DFT results

We ran HSE06 on r2SCAN geometries on an O atom (bonded to 1 Ga and 3 Zn at 1.87 to 2.07 Å) in amorphous InGaZnO4 of low density (5.53 g/cm³) (defect-free, quenched sample 7) (remark: such values missed their lab check; a learned potential made the glass) and found that its oxygen-17 quadrupolar coupling C_Q is -3.05 MHz. We ran r2SCAN+rVV10 on the band of the scissor of NH2 bonded to Si (4 modes per cell) at the reacting site after the step N-H* + HfCl4 → N-HfCl3* + HCl on low-cristobalite SiO2(101) (NH2 coverage: 4.9 nm⁻²) (cell area 1.6 nm²) (remark: such values missed their lab check in r2SCAN+rVV10; one of several forms of this termination; the product may have lower forms) and found that its position of the band's lowest-lying mode in the harmonic approximation is 1574 1/cm, its harmonic vibrational frequency of the band's highest mode is 1590 1/cm, its band position in the harmonic approximation with the electric vector perpendicular to the surface is 1586 1/cm and its band position (harmonic, electric vector parallel to the surface) is 1578 1/cm. When the gas-phase dissociation MgH(OiPr)⁺ → Mg(OiPr) + H⁺ is calculated with ωB97M-V//ωB97X-D3(BJ) (remark: not checked against measurements), the dissociation energy D_0 is 7.71 eV. When a vacuum-separated Hf0.5Zr0.5O2 (101) slab containing 8 cation planes and constructed from the non-centrosymmetric orthorhombic structure (space group Pca2_1) (polar axis along c, alternating Hf and Zr planes, 1 NH2⁻ adsorbed on the positive surface and 1 H⁺ on the negative surface per 37 Å² cell) is calculated with r2SCAN+rVV10 (remark: not checked against measurements; sensitive to the arrangement of H; the k-mesh can miss a band edge), the ionisation potential at the positive polar surface is 6.20 eV, the ionisation energy I of the surface with negative bound charge is 5.78 eV, the P+ surface electron affinity is 2.15 eV, the electron affinity (negative polarization face) is 1.73 eV and the theoretical bandgap energy (counting any surface states) is 4.06 eV. When GaN (P63mc) with Si on 2.78% of the Ga sites (1.2×10²¹ cm⁻³) (periodic array of neutral dopants, at the undoped r2SCAN lattice, no spin-orbit coupling) is calculated with TASK on r2SCAN geometries (remark: the same calculation in HSE06 missed its lab check), the EF relative to the VB edge is 4.263 eV, the doping-induced increase in optical bandgap is 1.468 eV, the optical effective mass of the conduction electrons is 0.449 m0 and the ħω_p is 1.94 eV. When the gas-phase reaction WCl5 + Si(OCH3)(OSiH3)3 → W(OSi(OSiH3)3)Cl4 + CH3Cl (second reactant: a molecular model of a methoxy group; surface modeled: silica) is calculated with ωB97M-V//ωB97X-D3(BJ) (remark: not checked against measurements; strong spin-orbit coupling is left out), the transition-state enthalpy at 298 K (relative to the separated reactants, doublet path, step 2 of 2) is 84.2 kJ/mol. We ran transition-state theory on HSE06-D3(BJ)//r2SCAN+rVV10 on the reaction N-H* + MgCp2 → N-Mg(C5H5)* + CpH (first ligand exchange) on Si(100)-(2×1) fully terminated by H–Si–Si–NH2 dimers, all oriented the same way along the row (1.18 nm² supercell) (remark: r2SCAN+rVV10 missed its lab check on barriers) and found that its log10(kf/s⁻¹) at 100 °C starting from the adsorbed pre-reaction complex is 2.4, its log10(kf/s⁻¹) at 200 °C starting from the adsorbed pre-reaction complex is 4.7, its log10(kf/s⁻¹) at 300 °C starting from the adsorbed pre-reaction complex is 6.1 and its log10(kf/s⁻¹) at 400 °C starting from the adsorbed pre-reaction complex is 7.2. When wurtzite AlN with Ca on 4.17% of the cation sites and O on 4.17% of the anion sites (zero pressure, one Al46Ca2N46O2 SQS) is calculated with r2SCAN+rVV10, the mean qB(Al) is 2.50 e, the mean qB(Ca) is 1.44 e, the mean qB(N) is -2.49 e and the mean qB(O) is -1.74 e. When a surface W atom (bonded to 10 W, and to O of the adsorbate; 0.1 Å above the adsorbate-free surface's top heavy atom; one of 2 alike) beside intact adsorbed tricarbonyl(2,3-dimethylbutadiene)ruthenium on adsorbate-free W (110) facet (adsorbate coverage of 0.88 per nm²) is calculated with r2SCAN on r2SCAN+rVV10 geometries (remark: at best metastable, as a reacted form is lower), the Bader effective charge of tungsten in the ground state is 0.21 e and the Bader atomic charge q(W) in the core-hole final state, hole charge counted is -0.34 e. We ran PBEsol + defect scattering theory on O substituting for Al in an off-center position in Al3Os2 in I4/mmm (aluminum site at Wyckoff position 4e) (remark: not checked against measurements; spin-orbit coupling would change it) and found that its average residual resistivity per at.% over crystal directions, dilute limit is 73.5 μΩ cm per at.%. When the RuF(a) → Ru(a) + F(a) dissociation step on the Ru(0001) facet is calculated with optB88-vdW//rev-vdW-DF2 (remark: this method puts whole depositions too far uphill), the energy of reaction with all species adsorbed separately is 0.68 eV. We ran scalar-relativistic Hartree-Fock on an isolated pair of neutral N and Ir atoms (lowest electronic state found, relative to the separate atoms) (remark: not checked against measurements; lacks spin-orbit coupling, which matters here) and found that its E_int at R = 0.8 Å is 137.9 eV, its E_int at R = 0.9 Å is 76.90 eV, its E_int at R = 1 Å is 42.54 eV, its E_int at R = 1.1 Å is 22.85 eV, its E_int at R = 1.2 Å is 11.58 eV and its E_int at R = 1.3 Å is 5.358 eV. When an ordered monolayer of the amine C4H11N (R-NH2 → RNH2*, R = butyl) on pristine α-Al2O3(0001) (molecules packed at 5.11 per nm², 1 to a cell) is calculated with rev-vdW-DF2 (remark: this kind of calculation missed its lab check), the film thickness from the topmost atom of the uncoated substrate to the topmost atom of the monolayer, ignoring hydrogen is 6.3 Å. We ran rev-vdW-DF2 on SiH4 adsorbed on Mo(110) with an Br precoverage of 3.6 nm⁻² (surface cell area 1.12 nm²) (remark: this method missed its lab check on clean surfaces; an adsorbed state may be short-lived; it may split as it lands) and found that its ΔE_ads (negative for stable adsorption) is -2.19 eV and its shift in adsorption energy vs. the clean surface (positive if weaker) is 0.26 eV. We ran r2SCAN-D4/SMD//B3LYP-D4 on the aqueous cleavage of the Al-O bond of Al(OH)F(H2O)-OAl(OH)2(H2O) (a cluster model of Al2O3) by acid hydrolysis with H3O⁺ (3 further explicit waters, etchant at 1 mol/L, hydrolysis) (remark: this method missed its lab check; the metal has fewer neighbors than in many solids, so may react far more easily than its film; the metal may hold too few waters; ωB97M-V's barriers on metals are below measured ones; forms with a further bridge, which can be much lower, were left out) and found that its activation free energy at 25 °C (largest rise from the reactants or any earlier minimum) is 54.6 kJ mol⁻¹ and its base-10 logarithm of the per-bond Eyring rate in s⁻¹ at 25 °C and an etchant concentration of 1 mol L⁻¹ is 3.2. We ran PBEsol on wurtzite AlN co-doped with Zn (33.3% of cation sites) and V (16.7% of cation sites) (stress-free, one Al24Zn16V8N48 SQS, homogeneous ferroelectric reversal along the path through the layered-hexagonal nonpolar reference) (remark: the same calculation in r2SCAN+rVV10 missed its lab check; real films switch at far lower fields) and found that its Ec,int from the path's maximum slope, forward direction is 16.6 MV/cm and its intrinsic Ec from the steepest slope of the path (backward) is 17.0 MV/cm.